Calculated properties

MnH2F6 (C2/c) / r2SCAN+U+rVV10 / site-resolved magnetic moment (Mn) 2.35 μ_B